DFT results

gaseous TaF3⁻, doublet, anion of: tantalum trifluoride by ωB97X-D3(BJ) => energy of zero-point vibrations 0.128 eV
gaseous Si(nPr)F3⁺, doublet, cation of: trifluoro(propyl)silane by ωB97X-D3(BJ) => energy of zero-point vibrations 2.764 eV
gaseous Mg(NMe2)⁻, singlet, anion of: (dimethylamido)magnesium by ωB97X-D3(BJ) => energy of zero-point vibrations 2.165 eV
gaseous Sn(OAc)2⁺, doublet, cation of: bis(acetato)tin by ωB97X-D3(BJ) => energy of zero-point vibrations 2.811 eV